DFT results

crystal & symmetry & method & modulus of elasticity in shear [GPa] & Young's modulus [GPa] & Poisson's ratio σ & ρ_calc [g/cm^3] & bulk modulus of elasticity [GPa] & universal anisotropy index (5G_V/GR + KV/KR − 6) \\
\hline
LaY4Sb5 & Immm & r2SCAN+rVV10 & 38.8 & 96.7 & 0.25 & 5.99 & 63.7 & 1.2 \\